crystal; system; theory; remark; electric quadrupole coupling constant C_Q of the O-17 nucleus [MHz]
non-crystalline InGaZnO4 formed by cooling at 270 kelvin per picosecond; "O atom (bonded to 1 In, 1 Ga and 1 Zn; to 1 In, 2 Ga and 1 Zn without the defect; 3.14 Å from the defect) at an O vacancy (charge +2; the missing O was bonded to 1 In and 2 Zn; nearest metals Zn at 1.9 Å, Zn at 2.3 Å, In at 2.4 Å, Zn at 3.3 Å and In at 3.3 Å)"; HSE06 on r2SCAN geometries; "such values missed their lab check; a learned potential made the glass"; 3.19